Computed values

Task: estimate the transition-state theory on rev-vdW-DF2//r2SCAN+rVV10 result for the reaction Si-H* + InMe3 → Si-InMe2* + CH4 (ligand exchange on a hydrogen-ended surface) on H-terminated Si(110) (one H per surface Si atom) (cell area 1.25 nm²) (remark: not checked against measurements).
Answer: log10 of the reaction rate per free site (s⁻¹) from the gas phase at 1 Torr and 100 °C -10.3, log10 of the reaction rate per free site (s⁻¹) from the gas phase at 1 Torr and 200 °C -8.1, log10 of the reaction rate per free site (s⁻¹) from the gas phase at 1 Torr and 300 °C -6.7, log10 of the reaction rate per free site (s⁻¹) from the gas phase at 1 Torr and 400 °C -5.6, log10 of the rate constant (s⁻¹) for reaction from the adsorbed state at 100 °C -3.2 and log10 of the rate constant (s⁻¹) for reaction from the adsorbed state at 200 °C 0.1

Task: estimate the transition-state theory on rev-vdW-DF2//r2SCAN+rVV10 result for the reaction Ga-O-H* + GaMe3 → Ga-O-GaMe2* + CH4 (next cycle's ligand exchange; following O-H* + GaMe3 → O-GaMe2* + CH4 and then O-GaMe2* + H2O → O-GaMe(OH)* + CH4 and then O-GaMe(OH)* + H2O → O-Ga(OH)2* + CH4; the grafted Ga is bonded to one O and one OH of the surface) on low-cristobalite SiO<sub>2</sub>(101) carrying 4.9 single (Q³) SiOH groups per 100 Å² (cell area 1.63 nm²) (remark: r2SCAN+rVV10 missed its lab check on barriers; a higher saddle may lie on the way; a lower path may exist; the starting surface has a lower form).
Answer: log10 of the reaction rate per free site (s⁻¹) from the gas phase at 1 Torr and 100 °C -0.3, log10 of the reaction rate per free site (s⁻¹) from the gas phase at 1 Torr and 200 °C -0.1, log10 of the reaction rate per free site (s⁻¹) from the gas phase at 1 Torr and 300 °C 0.1, log10 of the reaction rate per free site (s⁻¹) from the gas phase at 1 Torr and 400 °C 0.3, log10 of the rate constant (s⁻¹) for reaction from the adsorbed state at 100 °C 2.4 and log10 of the rate constant (s⁻¹) for reaction from the adsorbed state at 200 °C 4.8

Q: What does transition-state theory on r2SCAN+rVV10 give for the etch step (*Ge)(*GeF)GeF2 + HF(g) → (*GeF)GeF3 + *GeH (HF breaking the Ge-Ge back bond; once the site has reacted with 1 F2) on F-terminated Ge(110) (one F per surface Ge atom) (cell area 1.36 nm²) (remark: this method missed its lab check on barriers)?
A: The log10 of the reaction rate per free site in s⁻¹ from the gas phase at 1 Torr and 25 °C is -8.9, the log10 of the reaction rate per free site in s⁻¹ from the gas phase at 1 Torr and 250 °C is -4.1, the log10 of the reaction rate per free site in s⁻¹ from the gas phase at 1 Torr and 600 °C is -1.5, the log10 of the rate constant in s⁻¹ for reaction from the adsorbed state at 25 °C is -6.5, the log10 of the rate constant in s⁻¹ for reaction from the adsorbed state at 250 °C is 1.3 and the log10 of the rate constant in s⁻¹ for reaction from the adsorbed state at 600 °C is 5.4.